At the HSE06 on r2SCAN geometries level, a Zn atom (with a share of the trapped electrons; neighbours O at 1.98, 2.01 and 2.01 Å; nearest metal Zn at 2.45 Å; 2.57 Å from the defect) at interstitial H (charge -1; as a hydroxyl; nearest metals Zn at 2.3 Å, Zn at 2.5 Å, Zn at 2.6 Å, In at 2.7 Å and Zn at 3.0 Å) in In-Zn-O in the amorphous phase (In:Zn at. ratio 1:3) (remark: such values missed their lab check; a learned potential made the glass; it may ionize in a larger cell; metals trap two of the electrons, and in HSE06 such forms are almost never as stable as charge +1) shows a nuclear quadrupole coupling constant C_Q of ⁶⁷Zn of -12.5 MHz and a quadrupolar asymmetry parameter η$_Q$ of 0.61.
According to CCSD(T)//ωB97X-D3(BJ), the gas-phase ligand-exchange reaction ScBr$_3$ + Al(CH$_3$)$_2$Cl → ScBr$_2$Cl + Al(CH$_3$)$_2$Br (remark: not checked against measurements) has a Δ$_r$H(298 K) of 2.8 kJ mol⁻¹.
At the r2SCAN-D4/SMD//B3LYP-D4 level, the aqueous reaction HF + SiH2F(GeH3) → SiHF2(GeH3) + H2 (undissociated molecules at 1 mol/L in pure water, no explicit solvent) (remark: checked against only a few measurements; the continuum hydrates HF too weakly) shows a change in Gibbs energy on reaction at 25 °C of -116.4 kJ mol⁻¹.
According to PBE0-D3(BJ) on r2SCAN+rVV10 geometries, the reaction B-N + HF → B-F + H-N of one molecule with one B-N bond in sp²-bonded a-BN (for one 1.48 Å B–N bond chosen for its low-energy transition state, attacked B coordinated by 3 N, leaving N by 3 B, B–N–B angles 102° and 143° to that bond) (remark: the same calculation in r2SCAN+rVV10 missed its lab check on reaction energies; the glass is a bond-switching model; other bonds change too) has a Δ$_r$E relative to the infinitely separated molecule and glass, negative if exoergic of -2.79 eV.
At the ωB97M-V//ωB97X-D3(BJ) level, gaseous Ir(EtCp)(CO)⁻ (anion of: carbonyl(ethylcyclopentadienyl)iridium) shows a ground-state 2S + 1 value of 2.
According to r2SCAN+rVV10, a surface Hf atom (bonded to 6 O, and to N of the adsorbate; 1.8 Å below the adsorbate-free surface's top heavy atom) beside the adsorbed product of the step O-Hf(C5H5)(NMe2)2* + H2O → O-Hf(C5H5)(NMe2)(OH)* + HNMe2 (earlier: HfCp(NMe2)3 binds at O-H and loses NMe2 as HNMe2) on hydroxylated ($\bar{1}$11) surface of monoclinic HfO$_2$ with 2.3 terminal and 2.3 bridging OH groups per nm² (surface coverage 0.76 nm⁻²) (remark: the product may have lower forms) has a min. Hf-O bond distance of 2.09 Å, a max. Hf-O bond distance of 2.27 Å and a surface–adsorbate Hf–N bond length of 2.42 Å.
At the r2SCAN molecular dynamics level, one impact of a neutral 25 eV He atom on clean Si(100) (p(2×2), buckled dimers) (normal incidence, impact parameters 1.79 Å to top-layer Si and 0.84 Å to Si at depth 1.4 Å, slab at 0 K, depth measured from the topmost host atom, positive inward) (remark: one trajectory, not a mean) shows a kinetic energy of the substrate at t = 0.4 fs of 0.00 eV, a kinetic energy of the substrate at t = 2.3 fs of 0.00 eV, a kinetic energy of the substrate at t = 4.1 fs of 0.00 eV, a kinetic energy of the substrate at t = 6.1 fs of 0.01 eV, a kinetic energy of the substrate at t = 8.1 fs of 0.04 eV and a kinetic energy of the substrate at t = 10.1 fs of 0.18 eV.
At the r2SCAN+rVV10//rev-vdW-DF2 level, splitting of chemisorbed SiCl$_2$I$_2$ into adsorbed SiCl$_2$I and an iodine adatom on Si-terminated TaSi$_2$(10$\bar{1}$2) (remark: the same calculation in rev-vdW-DF2 missed its lab check) shows a reaction barrier measured from the adsorbed reactant of 0.22 eV and an E$_a$,app (from the gas-phase reactant) of -0.35 eV.
According to r2SCAN + T-matrix and Boltzmann transport, interstitial O in zinc-blende BP in F-43m (neutral) (remark: this method missed its lab check; rough, as an atom is too loosely held to be harmonic) has a defect concentration at which κ$_{latt}$(300 K) is 10% below its defect-free value of 5.7e+18 per cm³ and a defect concentration at which κ$_{latt}$(300 K) is 50% below its defect-free value of 1e+20 per cm³.
According to RPBE + defect scattering theory, interstitial Si in Pd2Si in P-62m (remark: not checked against measurements; the crystal distorts easily, so it may depend on the cell; a host atom left its site as it relaxed; may depend on the cell's size; may not be converged with the cell's size) has a direction-averaged residual resistivity per atomic percent in the dilute limit of 35.7 μΩ cm per at.%.
According to LDA, a parallel bilayer of GaS on H-MoTe2 sliding from AbA BccB to AbA CaaC stacking (sites labeled bottom to top, uppercase for anions and lowercase for cations, strained to the same lattice parameter) (remark: not checked against measurements; the LDA lacks long-range dispersion) has an interlayer binding energy (in AbA BccB stacking) of 11.08 meV/Å².
According to PBEsol on rescaled r2SCAN geometries (VASP), interstitial oxygen at an intrinsic stacking fault on the (111) plane of cubic Ru in Fm$\bar{3}$m (referenced to its energetically preferred bulk position) (remark: not checked against measurements) has a site energy ΔE for 4-fold Ru coordination, 2.7 Å from the central plane of the planar defect of 0.492 eV and a site energy ΔE for 4-fold Ru coordination, 4.8 Å from the central plane of the planar defect of 0.232 eV.